{"formula": "rutile magnesium fluoride", "case": "niobium replacing magnesium (NbMg)", "xc": "r2SCAN", "remark": "the spin is unsure", "local moment on the Nb atom (charge 0, in its PAW sphere) [μB]": 2.31}